{"compound": "orthorhombic (Pca2_1) ZrO2(001) ferroelectric capacitor with Ti-terminated TiN(111) electrodes at zero bias", "system": "8 cation planes thick, rock-salt TiN strained to fit the film, abrupt single-domain model, polarization counted from cubic fluorite, with 1/2 F added for each outermost cation at its top interface, polarized away from the top interface", "method": "r2SCAN+rVV10", "remark": "not checked against measurements; a band edge is near the Fermi level in r2SCAN+rVV10, so carriers may spill into the film", "E_z in the film (+z along the out-of-plane polarization) [MV/cm]": -2.9}
{"compound": "a shorted capacitor of polar (Pca21) Hf0.5Zr0.5O2 (001) between Ti-ended TiN(111) electrodes", "system": "8 cation planes thick, ordered alloy, rock-salt TiN strained to fit the film, abrupt single-domain model, polarization counted from cubic fluorite, with Ta in place of the metal of the electrode's first plane at its top interface, polarized toward the top interface", "method": "PBEsol on r2SCAN+rVV10 geometries", "remark": "not checked against measurements", "E_z in the film (+z along the out-of-plane polarization) [MV/cm]": 1.9}
{"compound": "ferroelectric Pca2_1 Hf0.5Zr0.5O2(001) film sandwiched between Mo(110) electrodes under short-circuit conditions", "system": "8-cation-plane ordered-alloy film, bcc Mo electrodes strained to the film's in-plane lattice, abrupt monodomain model, P referenced to cubic fluorite, top electrode's interfacial plane replaced by Ti, polarization directed away from the top interface", "method": "r2SCAN+rVV10", "remark": "not checked against measurements", "E_z in the film (+z along the out-of-plane polarization) [MV/cm]": 3.2}
{"compound": "a shorted capacitor of wurtzite Al0.67Sc0.33N (0001) between Mo(110) electrodes", "system": "8 cation planes thick, ordered alloy with zigzag chains of the rarer cation, at +2% biaxial strain, bcc Mo strained to fit the film, abrupt single-domain model", "method": "PBEsol on r2SCAN+rVV10 geometries", "remark": "not checked against measurements; the electrode is strained by up to 5.7%", "E_z in the film (+z along the out-of-plane polarization) [MV/cm]": 1.3}
{"compound": "metal-ferroelectric-metal stack of (001)-oriented P4mm BaTiO3 and Al(001) electrodes at zero bias", "system": "16 cation planes thick, ending in TiO2 below and BaO above, fcc Al strained to fit the film, started as one domain, polarized toward the top interface, polarity named as it started", "method": "RPBE on r2SCAN+rVV10 geometries", "remark": "not checked against measurements; the film split into two opposed domains, so its polarization and field are only means; an electrode reconstructed; carriers spilled into the film in r2SCAN+rVV10, so barriers and fields reflect a pinned band edge, not the interface; rough, as the potential in the film isn't linear", "E_z in the film (+z along the out-of-plane polarization) [MV/cm]": -1.3}
{"compound": "orthorhombic (Pca2_1) Hf0.5Zr0.5O2(001) ferroelectric capacitor with Ta-terminated TaN(111) electrodes at zero bias", "system": "film: 8 cation layers of ordered alloy, electrodes: rock-salt TaN strained to film, model: abrupt and single-domain, P reference: cubic fluorite, top interface: 1/2 F added per outermost cation, P direction: away from top", "method": "LDA on r2SCAN+rVV10 geometries", "remark": "not checked against measurements; an electrode reconstructed", "E_z in the film (+z along the out-of-plane polarization) [MV/cm]": 2.3}
{"compound": "a shorted capacitor of wurtzite ZnO (0001) between W-ended WN(0001) electrodes", "system": "8 cation planes thick, NiAs-type WN strained to fit the film, single domain", "method": "LDA on r2SCAN+rVV10 geometries", "remark": "not checked against measurements; an interface reacted; carriers spilled into the film in r2SCAN+rVV10, so barriers and fields reflect a pinned band edge, not the interface", "E_z in the film (+z along the out-of-plane polarization) [MV/cm]": -7.0}
{"compound": "metal-ferroelectric-metal stack of (001)-oriented P4mm PbTiO3 and Pt(001) electrodes at zero bias", "system": "17 cation planes, terminated by TiO2, fcc Pt lattice-matched to the film, abrupt interfaces, single-domain polarization, all outermost cations at the top interface substituted by Al, upward polarization (toward the top)", "method": "TASK on r2SCAN+rVV10 geometries", "remark": "not checked against measurements; carriers spilled into the film in r2SCAN+rVV10, so barriers and fields reflect a pinned band edge, not the interface", "E_z in the film (+z along the out-of-plane polarization) [MV/cm]": -3.4}
{"compound": "ferroelectric Pca2_1 HfO2(001) film sandwiched between W(110) electrodes under short-circuit conditions", "system": "8 cation planes thick, bcc W strained to fit the film, abrupt single-domain model, polarization counted from cubic fluorite, with 1/2 O removed for each outermost cation at its top interface, polarized toward the top interface", "method": "RPBE on r2SCAN+rVV10 geometries", "remark": "not checked against measurements", "E_z in the film (+z along the out-of-plane polarization) [MV/cm]": -1.3}
{"compound": "(001)-oriented polar orthorhombic Hf0.5Zr0.5O2 film (space group Pca2_1) between two short-circuited RuAl(110) electrodes", "system": "8 cation planes thick, ordered alloy, CsCl-type RuAl strained to fit the film, abrupt single-domain model, polarization counted from cubic fluorite, with 1/2 O removed and 1/2 N added for each outermost cation at its top interface, polarized away from the top interface", "method": "RPBE on r2SCAN+rVV10 geometries", "remark": "not checked against measurements", "E_z in the film (+z along the out-of-plane polarization) [MV/cm]": 0.2}
{"compound": "short-circuited TiN(111)/wz-Al0.67Sc0.33N(0001)/TiN(111) heterostructure with each electrode terminated by its Ti plane", "system": "8 cation planes thick, ordered alloy with zigzag chains of the rarer cation, rock-salt TiN strained to fit the film, single domain, with 1/3 O added for each outermost cation at its top interface, polarized away from the top interface", "method": "PBEsol on r2SCAN+rVV10 geometries", "remark": "not checked against measurements; the electrode is strained by up to 5.6%; an interface reacted; sensitive to spin; carriers spilled into the film in r2SCAN+rVV10, so barriers and fields reflect a pinned band edge, not the interface", "E_z in the film (+z along the out-of-plane polarization) [MV/cm]": 10.6}
{"compound": "ferroelectric Pca2_1 Hf0.5Zr0.5O2(001) film sandwiched between Au(110) electrodes under short-circuit conditions", "system": "thickness = 8 cation planes, ordered alloy configuration, misfit strain applied to the fcc Au electrodes, abrupt interfaces and a single domain assumed, polarization w.r.t. nonpolar cubic fluorite", "method": "PBEsol on r2SCAN+rVV10 geometries", "remark": "not checked against measurements; the electrode is strained by up to 6.0%; an electrode reconstructed", "E_z in the film (+z along the out-of-plane polarization) [MV/cm]": 0.4}
{"compound": "metal-ferroelectric-metal stack of (001)-oriented P4mm PbTiO3 and Cu(001) electrodes at zero bias", "system": "t = 17 cation planes, TiO2 termination, face-centred cubic Cu electrodes at the film's in-plane lattice constant, abrupt monodomain slab", "method": "RPBE on r2SCAN+rVV10 geometries", "remark": "not checked against measurements; the electrode is strained by up to 8.7%; carriers spilled into the film in r2SCAN+rVV10, so barriers and fields reflect a pinned band edge, not the interface", "E_z in the film (+z along the out-of-plane polarization) [MV/cm]": -2.9}
{"compound": "MFM capacitor at 0 V (ferroelectric: Pca21 Hf0.5Zr0.5O2 (111), both electrodes: Pt (111))", "system": "6 cation planes thick, ordered alloy, fcc Pt strained to fit the film, abrupt single-domain model, polarization counted from cubic fluorite, with 1 O removed for each outermost cation at its top interface, polarized away from the top interface", "method": "PBEsol on r2SCAN+rVV10 geometries", "remark": "not checked against measurements", "E_z in the film (+z along the out-of-plane polarization) [MV/cm]": 4.5}
{"compound": "MFM capacitor at 0 V (ferroelectric: Pca21 Hf0.5Zr0.5O2 (001), both electrodes: W (001))", "system": "8 cation layers thick, ordered alloy, bcc W strained to match the film, abrupt interfaces, single domain, polarization referenced to cubic fluorite", "method": "RPBE on r2SCAN+rVV10 geometries", "remark": "not checked against measurements; the electrode is strained by up to 5.2%", "E_z in the film (+z along the out-of-plane polarization) [MV/cm]": 1.7}
{"compound": "a shorted capacitor of polar (Pca21) Hf0.5Zr0.5O2 (001) between TaC(110) electrodes", "system": "8 cation planes thick, ordered alloy, rock-salt TaC strained to fit the film, abrupt single-domain model, polarization counted from cubic fluorite", "method": "r2SCAN+rVV10", "remark": "not checked against measurements", "E_z in the film (+z along the out-of-plane polarization) [MV/cm]": -6.8}
{"compound": "ferroelectric Pca2_1 Hf0.5Zr0.5O2(001) film sandwiched between Rh(110) electrodes under short-circuit conditions", "system": "thickness = 8 cation planes, ordered alloy configuration, misfit strain applied to the fcc Rh electrodes, abrupt interfaces and a single domain assumed, polarization w.r.t. nonpolar cubic fluorite", "method": "RPBE on r2SCAN+rVV10 geometries", "remark": "not checked against measurements", "E_z in the film (+z along the out-of-plane polarization) [MV/cm]": 2.3}
{"compound": "metal-ferroelectric-metal stack of (001)-oriented P4mm PbZr0.5Ti0.5O3 and Cu(001) electrodes at zero bias", "system": "16 cation planes thick, ending in (Zr,Ti)O2 below and PbO above, ordered alloy, fcc Cu strained to fit the film, single domain, polarized away from the top interface", "method": "PBEsol on r2SCAN+rVV10 geometries", "remark": "not checked against measurements; an interface reacted; a band edge may be pinned at the Fermi level", "E_z in the film (+z along the out-of-plane polarization) [MV/cm]": -2.1}
{"compound": "a shorted capacitor of polar (Pca21) Hf0.5Zr0.5O2 (001) between Pd(111) electrodes", "system": "8 cation planes thick, ordered alloy, fcc Pd strained to fit the film, abrupt single-domain model, polarization counted from cubic fluorite", "method": "PBEsol in Quantum ESPRESSO on r2SCAN+rVV10 geometries", "remark": "not checked against measurements; the electrode is strained by up to 5.4%", "E_z in the film (+z along the out-of-plane polarization) [MV/cm]": 3.7}
{"compound": "a shorted capacitor of polar (Pca21) HfO2 (111) between Ag(111) electrodes", "system": "6 cation planes thick, fcc Ag strained to fit the film, abrupt single-domain model, polarization counted from cubic fluorite", "method": "RPBE on r2SCAN+rVV10 geometries", "remark": "not checked against measurements; the electrode is strained by up to 7.0%; an electrode reconstructed", "E_z in the film (+z along the out-of-plane polarization) [MV/cm]": -3.9}